DFT results

La2 Mg1 Si2 in P4/mbm, neutral magnesium monovacancy, 30 atoms/cell by PBEsol -> average DOS within approximately ±0.4 eV of the Fermi level 0.544 states/eV per atom
Cu5 Sc1 Y4 in P4/mmm by HSE06 (remark: doubtful: it includes the strain energy of another functional's geometry) -> E_form -0.25 eV atom⁻¹
GeSi13 in Cm by PBEsol -> E_form 0.00 eV atom⁻¹
Pt1 Ta8 in Fmmm by PBEsol (remark: without LO-TO splitting) -> highest optical phonon frequency at Γ 172 cm⁻¹